DFT results

Compound & Symmetry & Case & Functional & Remark & Result \\
\hline
monoclinic ZrO2 & P21/c & Ti on Zr's site next to interstitial O, charge 0, atom: Zr with 8 O at 2.08 to 2.29 Å, 2.2 Å from the defect & r2SCAN ΔSCF & such values missed their lab check, which had only other elements & Zr 3d BE shift vs. pristine crystal 0.14 eV; initial-state Zr 3d binding-energy shift with respect to the pristine crystal 0.21 eV; final-state contribution to the Zr 3d core-level shift relative to the perfect crystal -0.07 eV \\
w-AlN & - & Zr-on-Al substitution paired with the H interstitial (Zr$_\text{Al}$–H$_\text{i}$), charge 0, atom: Zr with 1 H at 1.86 Å and 5 N at 2.05 to 2.92 Å, part of the defect & HSE06 ΔSCF on r2SCAN geometries & such values missed their lab check, which had only other elements & Zr 3d core-level shift with respect to Zr_Al in the +1 charge state -0.89 eV \\
β-Ga$_2$O$_3$ & - & C-on-O substitution paired with a Zr-on-Ga substitution (C$_\text{O}$–Zr$_\text{Ga}$), charge -1, on the Ga site with 6 O at 1.94 to 2.08 Å and the O site with 4 Ga at 1.87 to 2.08 Å, atom: Zr with 5 O at 2.02 to 2.30 Å and 1 C at 2.10 Å, part of the defect & r2SCAN ΔSCF & such values missed their lab check, which had only other elements & Zr 3d core-level shift with respect to Zr_Ga in the +1 charge state -2.12 eV; Zr 3d BE shift due to initial-state effects, relative to the Zr-on-Ga defect at q = +1 -1.79 eV; final-state component of the Zr 3d CLS (vs. Zr_Ga with q = +1) -0.33 eV \\
amorphous ZrO$_2$ on an amorphous Al$_2$O$_3$ substrate & - & Zr atom (bonded to 6 O at 2.04 to 2.35 Å; 2.3 Å from the defect's centre; 4.2 Å into the amorphous ZrO2 from the interface) at an O vacancy (charge 0; 5.6 Å into the amorphous ZrO2 from the interface) in a stack & r2SCAN ΔSCF on HSE06 geometries & atoms' shifts narrowly missed their lab check; one small model of the interface & Zr 3d core-level shift with respect to the mean binding energy in the interior of a-ZrO$_2$ without the defect -1.11 eV \\
cubic Sc2O3 & Ia-3 & Zr on Sc's site next to Zr on Sc's site, charge -2, on the Sc site with 6 O at 2.08 to 2.16 Å, atom: Zr with 6 O at 2.04 to 2.46 Å, part of the defect & PBEsol ΔSCF on r2SCAN geometries & such values missed their lab check, which had only other elements; less sure, as charge may have moved towards the hole & Zr 3d core-level shift with respect to Zr_Sc in the +1 charge state -2.66 eV \\
α-Al$_2$O$_3$ & - & F-on-O substitution paired with a Zr-on-Al substitution (F$_\text{O}$–Zr$_\text{Al}$), charge -2, atom: Zr with 5 O at 2.10 to 2.47 Å, 1 F at 2.20 Å and 1 Al at 2.60 Å, part of the defect & HSE06 ΔSCF on r2SCAN geometries & such values missed their lab check, which had only other elements & Zr 3d core-level shift with respect to Zr_Al in the +1 charge state -5.10 eV \\
amorphous ZrO$_2$ on an amorphous SiO$_2$ substrate & - & Zr atom (bonded to 5 O at 1.93 to 2.17 Å; 2.0 Å from the defect's centre; 1.4 Å into the amorphous ZrO2 from the interface) at an O vacancy (charge +2; 0.3 Å into the amorphous ZrO2 from the interface) in a stack & HSE06 ΔSCF & atoms' shifts narrowly missed their lab check; one small model of the interface; includes a wider rearrangement of the stack; atoms move off their sites & XPS binding-energy shift of Zr 3d from the same atom's defect-free value 1.04 eV \\
orthorhombic Hf$_{0.5}$Zr$_{0.5}$O$_2$(100) slab supported on non-crystalline SiO$_2$ & - & Zr atom (bonded to 1 H at 2.00 Å and 6 O at 2.06 to 2.20 Å; bonded to the added H; 1.6 Å into the orthorhombic Hf0.5Zr0.5O2 from the interface) at an O vacancy with added 2 H (charge +2; at the interface) in a stack & PBEsol ΔSCF on HSE06 geometries & atoms' shifts narrowly missed their lab check; one small model of the interface; the alloy is an ordered stand-in & Zr 3d XPS shift relative to the mean line of pristine orthorhombic Hf$_{0.5}$Zr$_{0.5}$O$_2$ 0.38 eV; initial-state part of the Zr 3d CLS referenced to the defect-free o-Hf$_{0.5}$Zr$_{0.5}$O$_2$ mean line 0.40 eV; final-state binding-energy shift ΔE$_{final}$ of Zr 3d w.r.t. the interior average of defect-free o-phase Hf$_{0.5}$Zr$_{0.5}$O$_2$ -0.02 eV \\
hexagonal La$_2$O$_3$ & P$\bar{3}$m1 & Ge-on-La substitution paired with a Zr-on-La substitution (Ge$_\text{La}$–Zr$_\text{La}$), charge +2, atom: Zr with 6 O at 2.10 to 2.20 Å, part of the defect & r2SCAN ΔSCF & such values missed their lab check, which had only other elements & Zr 3d core-level shift with respect to Zr_La in the +1 charge state 0.12 eV; Zr 3d BE shift due to initial-state effects, relative to the Zr-on-La defect at q = +1 0.02 eV; final-state component of the Zr 3d CLS (vs. Zr_La with q = +1) 0.10 eV \\